When ThCoBN in P4/nmm is calculated with r2SCAN, the mean Bader charge (Th) is 2.06 e, the mean Bader charge (Co) is -0.26 e, the mean Bader charge (B) is 0.22 e and the mean Bader charge (N) is -2.02 e.
When rutile platinum dioxide is calculated with r2SCAN, the mean Bader charge (Pt) is 1.75 e and the mean Bader charge (O) is -0.87 e.
We ran r2SCAN on BaBeNpN3 in P-1 and found that its mean Bader charge (Ba) is 1.45 e, its mean Bader charge (Be) is 1.69 e, its mean Bader charge (Np) is 2.23 e and its mean Bader charge (N) is -1.79 e.
We ran r2SCAN on monoclinic Cd2 Na3 S6 Sb1 in No. 12 and found that its mean Bader charge (Na) is 0.86 e, its mean Bader charge (Cd) is 1.02 e, its mean Bader charge (Sb) is 1.77 e and its mean Bader charge (S) is -1.07 e.
When monoclinic Ba2 In1 Pt1 in No. 8 is calculated with r²SCAN+rVV10, the mean Bader charge (Ba) is 0.91 e, the mean Bader charge (Pt) is -1.54 e and the mean Bader charge (In) is -0.27 e.
We ran r2SCAN on hexagonal Ge1 Sn2 Sr6 in No. 189 and found that its mean Bader charge (Sr) is 1.27 e, its mean Bader charge (Sn) is -2.51 e and its mean Bader charge (Ge) is -2.57 e.
We ran r2SCAN on tetragonal B2 La2 Mg1 Rh5 in No. 127 and found that its mean Bader charge (La) is 1.41 e, its mean Bader charge (Mg) is 1.54 e, its mean Bader charge (Rh) is -0.81 e and its mean Bader charge (B) is -0.15 e.
We ran r2SCAN on tetragonal B4 Fe4 Hf1 in No. 137 and found that its mean Bader charge (Hf) is 1.94 e, its mean Bader charge (Fe) is 0.07 e and its mean Bader charge (B) is -0.56 e.
We ran r²SCAN+U on cubic Cd1 F6 Ni1 Rb2 in No. 225 and found that its mean Bader charge (Rb) is 0.91 e, its mean Bader charge (Cd) is 1.50 e, its mean Bader charge (Ni) is 1.50 e and its mean Bader charge (F) is -0.80 e.
When tetragonal Al3 Pt4 Sn1 Sr2 in No. 115 is calculated with r2SCAN, the mean Bader charge (Sr) is 1.43 e, the mean Bader charge (Pt) is -2.18 e, the mean Bader charge (Al) is 1.80 e and the mean Bader charge (Sn) is 0.46 e.
We ran r²SCAN+rVV10 on K4TlNp3Se8 in R-3m and found that its mean Bader charge (K) is 0.80 e, its mean Bader charge (Tl) is 0.59 e, its mean Bader charge (Np) is 1.85 e and its mean Bader charge (Se) is -1.17 e.
We ran r2SCAN on hexagonal Al3 Ga2 Ir1 Sc3 in No. 189 and found that its mean Bader charge (Sc) is 1.54 e, its mean Bader charge (Ir) is -4.33 e, its mean Bader charge (Ga) is -2.30 e and its mean Bader charge (Al) is 1.44 e.